Computed values

## ZrPtCo$_{2}$Si$_{4}$ (zirconium platinum cobalt silicide) (Pm), under 8 GPa
PBE results
mean density of states in a window of roughly ±0.2 eV centred on E$_{F}$: 0.419 states/eV per atom

## ε-Ti$_{2}$N (P4$_{2}$/mnm), (001) plane strained biaxially by -2.4%
r2SCAN results
mean density of states in a window of roughly ±0.2 eV centred on E$_{F}$: 0.456 states/eV per atom
energy difference ΔE with respect to the unstrained lattice: 22.52 meV atom⁻¹
average of the two in-plane principal stresses (tension taken as positive): -12.36 GPa

## P2Pd (I4/mmm)
r²SCAN+rVV10 results
mean density of states in a window of roughly ±0.2 eV centred on E$_{F}$: 0.538 states/eV per atom
avg. Fermi velocity v$_{F}$: 5.761 10⁵ m/s

## NiCoSeTe, sheet
revPBE results
mean density of states in a window of roughly ±0.2 eV centred on E$_{F}$: 0.939 states/eV per atom
spin polarisation in the vicinity of the Fermi level: 32.81 %
largest on-site spin moment: 1.218 Bohr magnetons

## InB$_{4}$Sb$_{5}$ (Cm)
SCAN results
mean density of states in a window of roughly ±0.2 eV centred on E$_{F}$: 0.126 states/eV per atom

## TiWSi$_{4}$ (titanium tungsten silicide) (Amm2)
MS2 results
mean density of states in a window of roughly ±0.2 eV centred on E$_{F}$: 0.547 states/eV per atom

## intermetallic PdNiIn (P4/nmm)
WC results
mean density of states in a window of roughly ±0.2 eV centred on E$_{F}$: 0.565 states/eV per atom

## IrCoPtSi6 (P3m1), at 4.5 GPa
LDA results
mean density of states in a window of roughly ±0.2 eV centred on E$_{F}$: 0.252 states/eV per atom

## intermetallic Mn$_{3}$Al (Fm-3m)
TPSS results
remark: not the ground state
mean density of states in a window of roughly ±0.2 eV centred on E$_{F}$: 0.834 states/eV per atom
avg. Fermi velocity v$_{F}$: 1.870 10⁵ m/s
spin polarisation in the vicinity of the Fermi level: -51.36 %
largest on-site spin moment: 1.514 Bohr magnetons

## Hf$_{4}$Sn$_{2}$CN (P-3m1), cell parameters taken from Ti$_{4}$Sn$_{2}$CN
PBE results
mean density of states in a window of roughly ±0.2 eV centred on E$_{F}$: 0.290 states/eV per atom

## intermetallic WTaAg$_{2}$ (Imm2)
PBE results
mean density of states in a window of roughly ±0.2 eV centred on E$_{F}$: 0.937 states/eV per atom
avg. Fermi velocity v$_{F}$: 2.727 10⁵ m/s

## RbZrBr$_{3}$ (rubidium zirconium bromide) (P6$_{3}$/mmc)
PBEsol results
mean density of states in a window of roughly ±0.2 eV centred on E$_{F}$: 0.475 states/eV per atom

## VNbS2Se2 (P3m1)
r²SCAN+D3(BJ)-ATM results
mean density of states in a window of roughly ±0.2 eV centred on E$_{F}$: 0.462 states/eV per atom
spin polarisation in the vicinity of the Fermi level: 9.76 %
largest on-site spin moment: 0.947 Bohr magnetons

## In$_{6}$SSe$_{2}$Te$_{6}$, sheet
r2SCAN results
mean density of states in a window of roughly ±0.2 eV centred on E$_{F}$: 0.299 states/eV per atom

## CsTiOSe (Pmm2), cell parameters taken from RbTiOSe
r2SCAN results
mean density of states in a window of roughly ±0.2 eV centred on E$_{F}$: 0.155 states/eV per atom
avg. Fermi velocity v$_{F}$: 1.620 10⁵ m/s
spin polarisation in the vicinity of the Fermi level: 88.13 %
largest on-site spin moment: 0.824 Bohr magnetons

## intermetallic CdGa$_{5}$ (P-6m2)
PBEsol results
mean density of states in a window of roughly ±0.2 eV centred on E$_{F}$: 0.354 states/eV per atom